First-principles data

Task: estimate the r²SCAN result for monoclinic Pt3Rh7 (space group No. 12).
Answer: ρ_calc 15.28 g/cm³, E_hull (compound itself excluded from the hull) 4 meV atom⁻¹, cohesion energy 5.51 eV atom⁻¹ and N(EF) 1.51 per eV per atom

Task: estimate the r²SCAN+rVV10 result for B1 CZr.
Answer: ρ_calc 6.59 g/cm³, E_hull (compound itself excluded from the hull) -70 meV atom⁻¹, cohesion energy 7.88 eV atom⁻¹ and N(EF) 0.13 per eV per atom
When it is measured, the density is 6730 kg/m³, or 6.73 g/cm³ and the cohesive energy is 7.875 eV per atom (NaCl type).

Task: estimate the r²SCAN result for Ca2HfO4 (space group Pbca).
Answer: ρ_calc 5.57 g/cm³, E_hull (compound itself excluded from the hull) 37 meV atom⁻¹ and cohesion energy 6.62 eV atom⁻¹

Q: What does r²SCAN give for RbLiCdO2 (space group C2/m)?
A: The ρ_calc is 5.01 g/cm³, the E_hull (compound itself excluded from the hull) is 3 meV atom⁻¹ and the cohesion energy is 3.29 eV atom⁻¹.

Q: What does r²SCAN give for FePt2 (space group I41/amd)?
A: The ρ_calc is 17.10 g/cm³, the E_hull (compound itself excluded from the hull) is 4 meV atom⁻¹, the cohesion energy is 5.63 eV atom⁻¹ and the N(EF) is 0.65 per eV per atom.

Task: estimate the r²SCAN+rVV10 result for CsSH (space group P21/m).
Answer: ρ_calc 3.10 g/cm³, E_hull (compound itself excluded from the hull) 37 meV atom⁻¹ and cohesion energy 3.00 eV atom⁻¹

Q: What does r²SCAN+rVV10 give for trigonal Cl7CsMo3 (space group No. 163)?
A: The ρ_calc is 3.82 g/cm³, the E_hull (compound itself excluded from the hull) is -6 meV atom⁻¹ and the cohesion energy is 3.98 eV atom⁻¹.

Q: What does r²SCAN+rVV10 give for cubic AgCu4Zr (space group No. 216)?
A: The ρ_calc is 9.14 g/cm³, the E_hull (compound itself excluded from the hull) is -28 meV atom⁻¹, the cohesion energy is 4.44 eV atom⁻¹ and the N(EF) is 0.62 per eV per atom.

Q: What does r²SCAN+rVV10 give for rhombohedral KLaTe2 (space group No. 166)?
A: The ρ_calc is 4.69 g/cm³, the E_hull (compound itself excluded from the hull) is -90 meV atom⁻¹ and the cohesion energy is 4.28 eV atom⁻¹.

Task: estimate the r²SCAN result for Hg4CdSe4S (space group Imm2).
Answer: ρ_calc 7.32 g/cm³, E_hull (compound itself excluded from the hull) 19 meV atom⁻¹, cohesion energy 1.95 eV atom⁻¹ and N(EF) 0.00 per eV per atom

Task: estimate the r²SCAN result for orthorhombic CuInMg2S4 (space group No. 31).
Answer: ρ_calc 3.35 g/cm³, E_hull (compound itself excluded from the hull) 28 meV atom⁻¹ and cohesion energy 3.82 eV atom⁻¹

Task: estimate the r²SCAN result for TaRu5 (space group P-62m).
Answer: ρ_calc 13.38 g/cm³, E_hull (compound itself excluded from the hull) 75 meV atom⁻¹, cohesion energy 6.68 eV atom⁻¹ and N(EF) 1.07 per eV per atom

Task: estimate the r²SCAN+D4 result for monoclinic AsSb3Te6 (space group No. 11).
Answer: ρ_calc 5.90 g/cm³ and E_hull (compound itself excluded from the hull) 43 meV atom⁻¹

Task: estimate the r²SCAN result for monoclinic Sc5Se5Si (space group No. 12).
Answer: ρ_calc 4.44 g/cm³, E_hull (compound itself excluded from the hull) 0 meV atom⁻¹, cohesion energy 5.16 eV atom⁻¹ and N(EF) 0.23 per eV per atom

Q: What does r²SCAN give for Nb3Zn3N (space group Fd-3m)?
A: The ρ_calc is 8.28 g/cm³, the E_hull (compound itself excluded from the hull) is -34 meV atom⁻¹, the cohesion energy is 4.68 eV atom⁻¹ and the N(EF) is 0.58 per eV per atom.

Q: What does r²SCAN give for rhombohedral BeS4Zn3 (space group No. 160)?
A: The ρ_calc is 3.78 g/cm³, the E_hull (compound itself excluded from the hull) is 36 meV atom⁻¹ and the cohesion energy is 3.50 eV atom⁻¹.